DFT-r2SCAN predicts that the (11-20) surface of MgZrRh2 (P63/mmc) has an E_vac − EF of 4.11 eV.
DFT-r2SCAN predicts that the (101) surface of NbWB (Cmcm) has an E_vac − EF of 4.68 eV.